{"compound": "GaCuMn(101) surface", "space_group": "Imma", "method": "r²SCAN", "surface formation energy [J/m^2]": 1.3}
{"compound": "Al5As3Se3(132) surface", "space_group": "Pmm2", "method": "r²SCAN+rVV10", "surface formation energy [J/m^2]": 0.8}
{"compound": "GaBaSi5O2N7(001) surface", "space_group": "P1", "method": "r²SCAN", "surface formation energy [J/m^2]": 1.7}
{"compound": "magnesium hafnate(02-21) surface", "space_group": "R3c", "method": "r²SCAN", "surface formation energy [J/m^2]": 2.0}
{"compound": "Cr2MoV8(40-3) surface", "space_group": "C2/m", "method": "r²SCAN", "surface formation energy [J/m^2]": 2.7}
{"compound": "stannite CuZn2InS4", "space_group": "I-42m", "system": "(001) surface", "method": "r²SCAN", "surface formation energy [J/m^2]": 0.7}
{"compound": "SiTeS(100) surface", "space_group": "P21/c", "method": "r²SCAN", "surface formation energy [J/m^2]": 0.0}
{"compound": "Sn6Fe6Zr(10-11) surface", "space_group": "P6/mmm", "method": "r²SCAN", "surface formation energy [J/m^2]": 1.1}
{"compound": "PbSb2O6-type strontium metaantimonate(11-22) surface", "method": "r²SCAN", "surface formation energy [J/m^2]": 1.1}
{"compound": "RuSi4P4(102) surface", "space_group": "P1", "method": "r²SCAN+rVV10", "remark": "may be polar", "surface formation energy [J/m^2]": 1.7}
{"compound": "TaFeMn2O6(10-14) surface", "space_group": "R3", "method": "r²SCAN", "remark": "may be polar", "surface formation energy [J/m^2]": 1.1}
{"compound": "BiLiF4(123) surface", "space_group": "I41/a", "method": "r²SCAN+rVV10", "surface formation energy [J/m^2]": 0.6}
{"compound": "YAsTe(210) surface", "space_group": "Pnma", "method": "r²SCAN", "surface formation energy [J/m^2]": 0.8}
{"compound": "Ni3Mn(112) surface", "space_group": "I4/mmm", "method": "r²SCAN", "surface formation energy [J/m^2]": 2.4}
{"compound": "LaNiIn4", "space_group": "Cmcm", "system": "(100) surface, no spin", "method": "r²SCAN", "surface formation energy [J/m^2]": 0.9}
{"compound": "Sb2C4O5F12(22-1) surface", "space_group": "C2/c", "method": "r²SCAN+D4", "surface formation energy [J/m^2]": 0.1}
{"compound": "Al5Ti2Zr(101) surface", "space_group": "I4/mmm", "method": "r²SCAN", "surface formation energy [J/m^2]": 1.9}
{"compound": "BeTa2(301) surface", "space_group": "I4/mcm", "method": "r²SCAN", "surface formation energy [J/m^2]": 3.1}
{"compound": "palladium diphosphide(31-1) surface", "space_group": "C2/c", "method": "r²SCAN", "surface formation energy [J/m^2]": 1.3}
{"compound": "InZnAsSe(10-14) surface", "space_group": "R3m", "method": "r²SCAN+rVV10", "surface formation energy [J/m^2]": 0.8}
{"compound": "RhMnTi2(331) surface", "space_group": "Fm-3m", "system": "NSP calculation", "method": "r²SCAN", "surface formation energy [J/m^2]": 2.9}
{"compound": "AuIn2", "space_group": "Fm-3m", "system": "(110) surface", "method": "r²SCAN", "surface formation energy [J/m^2]": 0.7}
{"compound": "blossite (copper pyrovanadate)", "system": "(010) facet", "method": "r²SCAN", "surface formation energy [J/m^2]": 0.5}
{"compound": "SnMn(001) surface", "space_group": "P4/nmm", "method": "r²SCAN", "surface formation energy [J/m^2]": 0.7}
{"compound": "ZrBa6S8(100) surface", "space_group": "Fm-3m", "method": "r²SCAN", "surface formation energy [J/m^2]": 0.3}
{"compound": "W7Ti(312) surface", "space_group": "P4/mmm", "method": "r²SCAN", "surface formation energy [J/m^2]": 3.7}
{"compound": "NiCoMg(100) surface", "space_group": "Amm2", "method": "r²SCAN", "surface formation energy [J/m^2]": 1.8}
{"compound": "Dy3GaS6", "space_group": "Cmc21", "system": "(131) surface", "method": "r²SCAN+rVV10", "surface formation energy [J/m^2]": 0.9}
{"compound": "Cu2ZnSiS4", "space_group": "Pmn21", "system": "(010) surface", "method": "r²SCAN+rVV10", "surface formation energy [J/m^2]": 0.4}
{"compound": "NaSrBr3", "space_group": "R-3", "system": "(10-14) surface", "method": "r²SCAN+rVV10", "surface formation energy [J/m^2]": 0.3}
{"compound": "orthorhombic strontium hydride(011) surface", "method": "r²SCAN", "surface formation energy [J/m^2]": 0.6}
{"compound": "CdAs2", "space_group": "I4122", "system": "(211) surface", "method": "r²SCAN+rVV10", "surface formation energy [J/m^2]": 0.7}